{"compound": "CH3OH* → CH3* + OH* on the Ru(0001) surface with 1.9 (Cp) nm⁻² preadsorbed", "system": "A = 1.59 nm²", "method": "rev-vdW-DF2", "remark": "not checked against measurements", "reaction energy (each species adsorbed separately) [eV]": -0.89}
{"compound": "Si(100)-(2×1), with one Cl on each dimer atom", "system": "etch step (*O)(*Si)(*SiCl)SiCl + Cl(g) → (*Si)(*SiCl)SiCl2 + *O• (Cl• breaking the Si-O back bond, from the Si side; O inserted in one of its back bonds), 1.18 nm² cell", "method": "HSE06-D3(BJ)//r2SCAN+rVV10", "remark": "not checked against measurements; other bonds change too; without the halogen atom's spin-orbit coupling", "reaction energy (from the separated reactants to the product) [eV]": -0.77}
{"compound": "the reaction CF2O* → CF2* + O* on Ir(100)", "method": "rev-vdW-DF2", "remark": "not checked against measurements", "reaction energy (each species adsorbed separately) [eV]": -0.25}
{"compound": "HCOOH* dissociation into HCO* and OH* on F-precovered Rh(111) (9.9 F/nm²)", "system": "A = 1.01 nm²", "method": "RPBE//rev-vdW-DF2", "remark": "not checked against measurements", "reaction energy (each species adsorbed separately) [eV]": 1.60}
{"compound": "reaction MoO(OH)Br2* → MoOBr2* + OH* on Mo/Si-terminated tetragonal MoSi2(110)", "method": "optB88-vdW//rev-vdW-DF2", "remark": "this method puts whole depositions too far uphill", "reaction energy (each species adsorbed separately) [eV]": 0.01}
{"compound": "bond-breaking step HCOOH* → HCOO* + H* on fluorine-precovered molybdenum (321), 10.8 F nm⁻²", "system": "A = 1.11 nm²", "method": "RPBE//rev-vdW-DF2", "remark": "not checked against measurements", "reaction energy (each species adsorbed separately) [eV]": -0.25}
{"compound": "Al(C2H5)2Cl(ads) → Al(C2H5)Cl(ads) + C2H5(ads) on Al-terminated ZrAl3-type ZrAl3(110)", "method": "RPBE//rev-vdW-DF2", "remark": "this method puts whole depositions too far uphill", "reaction energy (each species adsorbed separately) [eV]": -0.31}